Q: What does LDA give for cesium magnesium chromium hydride (Cs2MgCrH6) (P-3m1, trigonal)?
A: The total magnetic moment per atom is 0.20 Bohr magnetons per atom.

Q: What does HSE06 give for a (010) slab of HgAg2GeSSe3 (Cm, monoclinic) (d_slab = 12.4 Å)?
A: The calculated minimum direct band gap is 1.534 eV.

Task: estimate the r2SCAN+rVV10 result for a (001) slab of strontium nickel phosphide (SrNi4P2) (P42/mnm, tetragonal) (d_slab = 7.0 Å).
Answer: γ_surf 1.69 J/m²

Q: What does HSE06 give for a (110) slab of intermetallic CaY2Ru (P4/mmm, tetragonal) (d_slab = 7.2 Å)?
A: The calculated Eg is 0.00 eV.

Q: What does r2SCAN+SOC give for a neutral Ga-on-Zn antisite (4-fold site) in Sr2Pt4Zn3Ga (P-4m2) (30-atom cell)?
A: The electronic DOS in a window of about ±0.4 eV centered on the Fermi energy is 0.340 states/eV per atom.

Q: What does r2SCAN give for a (001) slab of intermetallic YRu4Sn6 (I-42m, tetragonal) (d_slab = 4.9 Å) (remark: doubtful)?
A: The electronic DOS in a window of about ±0.2 eV centered on the Fermi energy is 1.098 states/eV per atom.

Task: estimate the HSE06 result for an antimony atom occupying a selenium lattice site (Sb_Se) in SnGeSeTe (Cm, monoclinic) (1-in-9 replacement) (remark: doubtful: it includes the strain energy of another functional's geometry).
Answer: substitution energy E_sub 1.16 eV

Q: What does PBEsol+DMFT give for intermetallic Nb3V2Tl (Cmmm, orthorhombic)?
A: The largest long-lived d-shell local moment in the paramagnetic state is 0.312 Bohr magnetons, the largest unscreened (instantaneous) d-shell local moment is 1.838 Bohr magnetons and the quasiparticle mass enhancement 1/Z is 1.247.

Task: estimate the r2SCAN+D3(BJ)-ATM result for an arsenic atom occupying a tellurium lattice site (As_Te) in AlCdSbTe (R3m, rhombohedral) (1-in-7 replacement).
Answer: calculated widest gap in the density of states around EF 1.521 eV and calculated energy of the lowest unoccupied state relative to the highest occupied state 0.000 eV

Q: What does r2SCAN+SOC give for a (110) slab of intermetallic NbW2Mo (Fm-3m, cubic) (d_slab = 4.5 Å)?
A: The electronic DOS in a window of about ±0.2 eV centered on the Fermi energy is 0.953 states/eV per atom.

Q: What does HSE06 give for AlGa3Sb2As2 (Amm2)?
A: The mean Ga–neighbor distance (4 nearest neighbors) is 2.572 angstrom.

Q: What does r2SCAN give for the neutral hydrogen interstitial (H_i) in intermetallic Pd4Ag2Cu3 (C2/m, monoclinic) (36-atom cell, chemical potentials of the pure elements)?
A: The defect formation energy is -0.13 eV.